Calculated properties

compound	symmetry	theory	remark	result	experiment
RbAlMoI7	C2/m, No. 12	r2SCAN+rVV10	-	largest atom-resolved magnetic moment 2.15 Bohr magnetons; J_s 0.00 T; energetic preference for ferromagnetism over the lowest-lying alternative ordering -214 meV per magnetic atom	-
CaRhGe	P4/nmm, No. 129	r2SCAN	-	E_form -0.8 eV per atom	-
Rb2Ac2ZnTe5	Cmcm, No. 63	r2SCAN+rVV10	-	crystal density 5.41 g/cm³; formation energy with respect to competing phases 33 meV atom⁻¹; cohesion energy 3.84 eV per atom	-
Heusler LiAg2Sn	-	r2SCAN	-	E_form -0.2 eV per atom	-
Mn5Ga8	I4/mmm, No. 139	r2SCAN	-	cell volume per atom 16 A^3/atom	-
Dy2S3	R-3c, No. 167	HSE06	4f levels left out	calculated bandgap energy 3.3 eV	Dy2S3 (Th3P4 type, I-43d): optical gap = 3.0 eV (approximate absorption edge, composition near Dy2S3)
KHSiO3	Cmce, No. 64	r2SCAN	-	electronic part of the relative permittivity at the r²SCAN level 2.38	-
K2LiRhF6	Fm-3m	HSE06	-	calculated E_g^dir 4.45 eV	-
FeGa2Se4	I-4	r2SCAN+rVV10	-	crystal density 5.07 g/cm³; formation energy with respect to competing phases 14 meV atom⁻¹; cohesion energy 3.71 eV per atom	-
Li4PdO3	Pmmm	r2SCAN	-	total magnetic moment per atom 0.0 μB per atom	-
Na3BO3	P21/c	r2SCAN	-	crystal density 2.54 g/cm³; formation energy with respect to competing phases -73 meV atom⁻¹; cohesion energy 4.70 eV per atom	-
Ba2Ti2Fe2As4O	I4/mmm, No. 139	r2SCAN	-	largest atom-resolved magnetic moment 2.89 Bohr magnetons; J_s 0.00 T; absolute DOS spin polarization at E_F 0.0 %; energetic preference for ferromagnetism over the lowest-lying alternative ordering -256 meV per magnetic atom	-